Calculated properties

Compound & Symmetry & System & Functional & Lattice constant a [Å] & Lattice constant c [Å] & Mean distance from the doped site to its 6 nearest neighbours [Å] & Change in volume per atom [%] \\
\hline
MoWN2 & No. 156 & point defect In(W) (site 1 of 2), 1 in 8 & DFT (PBEsol) & 2.851 & 11.44 & 2.271 & 1.343 \\